Calculated properties

At the r2SCAN on r2SCAN+rVV10 geometries level, a C atom (bonded to 2 H, C and Ru; one of 2 alike) of intact adsorbed tricarbonyl(2,3-dimethylbutadiene)ruthenium on pristine molybdenum (110) substrate (coverage 0.89 per nm²) (remark: at best metastable, as a reacted form is lower) shows a C Bader charge (ground state) of -0.12 e, a C Bader charge (core-hole state, incl. hole charge) of -1.19 e, a change in adsorbate Bader electron population from the ground state to the core-hole state (overestimates electron transfer) of 0.81 and a difference between the highest and lowest initial-state C 1s shifts of like atoms of 0.08 eV. According to r2SCAN on r2SCAN+rVV10 geometries, a C atom (bonded to H and 2 C, and to Cu of the surface; one of 2 alike) of intact adsorbed benzaldehyde on pristine copper (111) substrate (coverage 1.14 per nm²) has a C Bader charge (ground state) of -0.02 e, a C Bader charge (core-hole state, incl. hole charge) of -1.29 e, a change in adsorbate Bader electron population from the ground state to the core-hole state (overestimates electron transfer) of 0.86 and a difference between the highest and lowest initial-state C 1s shifts of like atoms of 0.05 eV. At the r2SCAN level, C on Si's site in 4H-SiC (P63mc) (4H polytype, charge 0, on the Si site with 4 C at 1.88 to 1.89 Å) shows a Bader atomic charge at a single C site (distance to defect centre: 0.0 Å) of 0.09 e, a mean QTAIM charge q(C) of 4 atoms 1.7 Å from the centre of the defect of -2.00 e, a mean QTAIM charge q(Si) of 11 atoms 3.0 Å from the centre of the defect of 2.71 e, a Bader atomic charge at a single C site (distance to defect centre: 3.2 Å) of -2.74 e, a mean QTAIM charge q(C) of 2 atoms 4.7 Å from the centre of the defect of -2.71 e and a Bader atomic charge at a single Si site (distance to defect centre: 5.1 Å) of 2.75 e. According to r2SCAN on r2SCAN+rVV10 geometries, a C atom (in C10H24MoN3; bonded to N and 3 C; one of 2 alike) of the adsorbed product of the step O-H* + Mo(NtBu)2(NMe2)2 → O-Mo(NtBu)2(NMe2)* + HNMe2 on hydroxylated α-Al₂O₃(0001) (15.3 bridging OH/nm²) (coverage 0.73 per nm²) (remark: the product may have lower forms) has a C Bader charge (ground state) of 0.47 e, a C Bader charge (core-hole state, incl. hole charge) of -0.66 e, a change in adsorbate Bader electron population from the ground state to the core-hole state (overestimates electron transfer) of 0.14 and a difference between the highest and lowest initial-state C 1s shifts of like atoms of 0.07 eV. According to r2SCAN, a C atom (bonded to 5 Ti at 2.06 to 2.10 Å and 1 Al at 2.07 Å; bonded to the added Al; 1.9 Å into the electrode from the electrode's outer plane) at Al on Ti's site (in the electrode's outer plane) in a stack of amorphous HfO2 between Ti3AlC(001) electrodes (remark: one small model of the interface; the stack's own moments are left out) has a C Bader charge (ground state) of -2.56 e. According to r2SCAN on r2SCAN+rVV10 geometries, a C atom (in C9H9O3Ru; bonded to 2 H, C and Ru; C-C 1.43 Å, C-Ru 2.18 Å) of the adsorbed product of the step Ru(dmbd)(CO)3 → C9H9O3Ru* + H* (Ru(dmbd)(CO)3 dissociates at a C-H bond of one of the diene's methyls; dmbd = 2,3-dimethylbutadiene) on pristine platinum (111) substrate (coverage 0.94 per nm²) (remark: the program warned about the relaxation's electronic state; the product may have lower forms; a charge-transfer final state, so the main line may lie higher) has a C Bader charge (core-hole state, incl. hole charge) of -1.17 e and a change in adsorbate Bader electron population from the ground state to the core-hole state (overestimates electron transfer) of 0.84. According to r2SCAN on r2SCAN+rVV10 geometries, a C atom (bonded to 2 O and C, and to Si of the surface) of intact adsorbed CF3COOH on bare (100)-oriented silicon surface with asymmetric dimers in a primitive (2×2) pattern (coverage 0.85 per nm²) (remark: at best metastable, as a reacted form is lower) has a C Bader charge (ground state) of 0.60 e, a C Bader charge (core-hole state, incl. hole charge) of -0.17 e and a change in adsorbate Bader electron population from the ground state to the core-hole state (overestimates electron transfer) of 0.36. According to r2SCAN on r2SCAN+rVV10 geometries, a C atom (bonded to N and 2 C) of intact adsorbed aniline on clean NiSi(010) slab (Miller indices referred to the Pnma cell with b shortest) (coverage 0.89 per nm²) (remark: the thin slab distorts; the surface is metastable, as it has a lower form) has a C Bader charge (ground state) of 0.49 e, a C Bader charge (core-hole state, incl. hole charge) of -0.72 e and a change in adsorbate Bader electron population from the ground state to the core-hole state (overestimates electron transfer) of 1.01.